Calculated properties

DFT (r2SCAN) run on Fe3Rh12Cu [P4/mmm] finished: formation energy from the elements = -0.06 eV atom⁻¹